Calculated properties

Calculations on the aqueous conversion of [Ni(C3H6NO3)(H2O)4]⁺ (octahedral, triplet, ligand bound by 1 amine N and 1 carboxyl O, protonated at alcohol O) to [Ni(C3H6NO3)(H2O)3]⁺ (octahedral, triplet, ligand bound by 1 alcohol OH, 1 amine N and 1 carboxyl O, protonated at coordinated alcohol O) (balanced by liquid water; ligand, in any protonation state: L-serinate) with PBE0-D3(BJ)/SMD//B3LYP-D4 with no outer waters (remark: not checked against measurements) yield a standard free energy change ΔG° at 25 °C of 0.2 kJ mol⁻¹. Calculations on the aqueous conversion of [AsO2(HO2)(OH)]⁻ (tetrahedral, singlet, ligand bound by 1 O, protonated at O) to [As(HO2)(OH)5]⁻ (octahedral, singlet, ligand bound by 1 O, protonated at O) (balanced by liquid water; ligand, in any protonation state: peroxide) with r²SCAN-D4/SMD//B3LYP-D4 with no outer waters (remark: not checked against measurements) yield a standard free energy change ΔG° at 25 °C of 19.7 kJ mol⁻¹. Calculations on the aqueous conversion of [Ca(HO2)(H2O)6]⁺ (distorted dodecahedral, singlet, ligand bound by 1 O and 1 OH, protonated at coordinated O) to [Ca(HO2)(H2O)7]⁺ (square antiprismatic, singlet, ligand bound by 1 OH, protonated at coordinated O) (balanced by liquid water; ligand, in any protonation state: peroxide) with PBE0-D3(BJ)/SMD//B3LYP-D4 with no outer waters (remark: not checked against measurements) yield a standard free energy change ΔG° at 25 °C of 6.3 kJ mol⁻¹. With PBE0-D3(BJ)/SMD//B3LYP-D4 with no outer waters, we obtain for the aqueous conversion of [Pb(HO2)(H2O2)(OH)] (distorted trigonal pyramidal, singlet, ligand bound by 1 O and 1 OH, protonated at O ×2 and coordinated O) to [Pb(HO2)2(H2O)2] (seesaw, singlet, ligand bound by 2 O, protonated at O ×2) (balanced by liquid water; ligand, in any protonation state: peroxide) (remark: not checked against measurements) a standard free energy change ΔG° at 25 °C of 11.3 kJ mol⁻¹. With PBE0-D3(BJ)/SMD//B3LYP-D4 with no outer waters, we obtain for the aqueous conversion of [Ga(C6H4O2)(OH)(H2O)3] (octahedral, singlet, ligand bound by 2 phenolic O) to [Ga(C6H5O2)(OH)2(H2O)] (tetrahedral, singlet, ligand bound by 1 phenolic O, protonated at phenolic O) (balanced by liquid water; ligand, in any protonation state: catecholate) (remark: not checked against measurements) a standard free energy change ΔG° at 25 °C of 12.7 kJ mol⁻¹. With LC-ωPBE-D3(BJ)/SMD//B3LYP-D4 with no outer waters, we obtain for the aqueous conversion of [Fe(HCO3)(OH)(H2O)4]⁺ (octahedral, sextet, ligand bound by 1 O, protonated at O) to [Fe(CO3)(H2O)4]⁺ (octahedral, sextet, ligand bound by 2 O) (balanced by liquid water; ligand, in any protonation state: carbonate) (remark: not checked against measurements) a standard free energy change ΔG° at 25 °C of 5.4 kJ mol⁻¹. With r²SCAN-D4/SMD//B3LYP-D4 with no outer waters, we obtain for the aqueous conversion of [Fe(C3H2O4)(H2O)4]⁺ (octahedral, sextet, ligand bound by 2 carboxyl O) to [Fe(C3H3O4)(OH)(H2O)4]⁺ (octahedral, sextet, ligand bound by 1 carboxyl O, protonated at carboxyl O) (balanced by liquid water; ligand, in any protonation state: malonate) (remark: not checked against measurements) a standard free energy change ΔG° at 25 °C of 15.6 kJ mol⁻¹. With ωB97M-V/SMD//B3LYP-D4 with no outer waters, we obtain for the aqueous conversion of [Sn(NO3)(H2O)3]⁺ (roughly square pyramidal, singlet, ligand bound by 2 O) to [Sn(NO3)(H2O)2]⁺ (pyramidal, with the ion at the apex, singlet, ligand bound by 2 O) (balanced by liquid water; ligand, in any protonation state: nitrate) (remark: not checked against measurements) a standard free energy change ΔG° at 25 °C of 5.6 kJ mol⁻¹. Calculations on the aqueous conversion of [Pb(H2O)6]²⁺ (distorted pentagonal pyramidal, singlet) to [Pb(H2O)4]²⁺ (seesaw, singlet) (atom balance closed with H2O(liq)) with PBE0-D3(BJ)/SMD//B3LYP-D4 with no outer waters (remark: not checked against measurements) yield a standard free energy change ΔG° at 25 °C of -5.6 kJ mol⁻¹. With PBE0-D3(BJ)/SMD//B3LYP-D4 with no outer waters, we obtain for the aqueous conversion of [Si(H2SiO4)(OH)3]⁻ (tetrahedral, singlet, ligand bound by 1 O, protonated at O ×2) to [Si(H3SiO4)(OH)4]⁻ (trigonal bipyramidal, singlet, ligand bound by 1 O, protonated at O ×3) (balanced by liquid water; ligand, in any protonation state: silicate) (remark: not checked against measurements) a standard free energy change ΔG° at 25 °C of 18.5 kJ mol⁻¹. With ωB97M-V/SMD//B3LYP-D4 with no outer waters, we obtain for the aqueous conversion of [Sn(H2O)5]²⁺ (roughly square pyramidal, singlet) to [Sn(H2O)6]²⁺ (pentagonal pyramidal, singlet) (balanced by liquid water) (remark: not checked against measurements) a standard free energy change ΔG° at 25 °C of 6.6 kJ mol⁻¹. With r²SCAN-D4/SMD//B3LYP-D4 with no outer waters, we obtain for the aqueous conversion of [Si(C2H4NO2)2(OH)4]²⁻ (octahedral, singlet, ligand bound by 2 amine N) to [SiO(C2H4NO2)2(OH)2]²⁻ (trigonal bipyramidal, singlet, ligand bound by 2 amine N) (balanced by liquid water; ligand, in any protonation state: glycinate) (remark: not checked against measurements) a standard free energy change ΔG° at 25 °C of 2.3 kJ mol⁻¹. Calculations on the aqueous-phase transformation of octahedral [GaF(OH)(H₂O)₄]⁺ (S = 0) into trigonal bipyramidal [GaF(OH)(H₂O)₃]⁺ (S = 0) (atom balance closed with H2O(liq)) with LC-ωPBE-D3(BJ)/SMD//B3LYP-D4 with no outer waters (remark: not checked against measurements) yield a standard free energy change ΔG° at 25 °C of 6.3 kJ mol⁻¹. Calculations on the aqueous conversion of [LaF2(H2O)6]⁺ (dodecahedral, singlet) to [LaF2(H2O)4]⁺ (octahedral, singlet) (atom balance closed with H2O(liq)) with LC-ωPBE-D3(BJ)/SMD//B3LYP-D4 with no outer waters (remark: not checked against measurements) yield a standard free energy change ΔG° at 25 °C of -1.2 kJ mol⁻¹. With PBE0-D3(BJ)/SMD//B3LYP-D4 with no outer waters, we obtain for the aqueous conversion of [Sn(OH)(H2O)3]⁺ (distorted seesaw, singlet) to [Sn(OH)(H2O)2]⁺ (trigonal pyramidal, singlet) (balanced by liquid water) (remark: not checked against measurements) a standard free energy change ΔG° at 25 °C of -0.2 kJ mol⁻¹.